compound  symmetry  system  theory  remark  result
LiTiTe<sub>2</sub>  P-3m1  -  r2SCAN meta-GGA  -  volume 23.9 Å³/atom
CaCu5-type YFe<sub>5</sub>  -  -  r2SCAN meta-GGA  In frozen waves, with the same functional and other k-points, the mode nearest to the one at 67 cm⁻¹ lies at 81, so that frequency is doubtful  percent change of axes for 1 percent of volume (a) 0.40; percent change of axes for 1 percent of volume (c) 0.20
Ag<sub>2</sub>(NH<sub>3</sub>)<sub>4</sub>SO<sub>4</sub>  P-42<sub>1</sub>c  -  r²SCAN+rVV10  -  rms displacement along one axis at 298 K (Ag) 0.164 Å; rms displacement along one axis at 298 K (O) 0.175 Å; rms displacement along one axis at 298 K (N) 0.162 Å; rms displacement along one axis at 298 K (H) 0.208 Å; rms displacement along one axis at 298 K (S) 0.130 Å
InZr<sub>3</sub>N<sub>2</sub>  P6<sub>3</sub>/mmc  -  r2SCAN meta-GGA  -  highest phonon energy 63 meV
1T-PdTe<sub>2</sub>  -  -  r²SCAN+rVV10  -  vibrational free energy (50 K) 21 meV/atom; vibrational free energy (100 K) 15 meV/atom; vibrational free energy (200 K) -12 meV/atom; vibrational free energy (298 K) -50 meV/atom; vibrational free energy (600 K) -211 meV/atom; vibrational free energy (1000 K) -484 meV/atom
Ba(O<sub>2</sub>)<sub>5</sub>  P4/mcc  -  r²SCAN+rVV10  has imaginary modes; without LO-TO splitting  highest zone-center phonon frequency 1574 cm-1
MgSc<sub>2</sub>HfS<sub>6</sub>  R3  electrons  HSE06 with spin–orbit coupling  -  Seebeck coefficient at 600 K (doping 1e+18 per cm³) -736 μV/K; Seebeck coefficient at 600 K (doping 1e+19 per cm³) -538 μV/K; Seebeck coefficient at 600 K (doping 1e+20 per cm³) -342 μV/K; Seebeck coefficient at 600 K (doping 1e+21 per cm³) -162 μV/K
Hf3PN6  Cmc21  -  r²SCAN with spin–orbit coupling  The undoped crystal's own electrons and holes change the coefficient by 10 μV/K or more up to 10²¹ per cm³ at 300 K, up to 10²¹ at 600 K and up to 10²¹ at 900 K, and the second set's often at heavier doping and lower temperature too. Those values, of which some even have their sign reversed, hang on the overlap, and on giving electrons and holes the same relaxation time. r2SCAN can close a real gap. HSE06 gives these bands no gap  undoped conductivity over relaxation time (c, 300 K) 390 ×10¹⁸ per Ω m s; undoped conductivity over relaxation time (c, 600 K) 390 ×10¹⁸ per Ω m s; undoped conductivity over relaxation time (c, 900 K) 390 ×10¹⁸ per Ω m s
CrZrSbO<sub>6</sub>  P4<sub>2</sub>nm  at 600 K  r²SCAN+U  -  frequency below which heat is carried in 100 nm grains (50%) 108 cm-1; frequency below which heat is carried in 100 nm grains (90%) 284 cm-1
CaH<sub>2</sub>P<sub>4</sub>O<sub>12</sub>  P2<sub>1</sub>/c  -  r2SCAN meta-GGA  -  electronic permittivity 2.33; ionic permittivity 2.80; refractive index 1.53; birefringence 0.030; reflectance below the gap 0.043; electronic polarisability 17.9 Å³ per formula unit
YB  Cmcm  -  r²SCAN+rVV10  -  mean phonon frequency (Y) 143 cm-1; mean phonon frequency (B) 530 cm-1
Ta<sub>3</sub>AsP<sub>6</sub>O<sub>24</sub>  R3  -  r2SCAN meta-GGA  -  strongest Raman line 1259 cm-1; strongest Raman line percent of area 24; strongest Raman line efficiency 250 ×10⁻⁹ per cm per sr; total Raman efficiency 1000 ×10⁻⁹ per cm per sr; mean electronic permittivity 3.24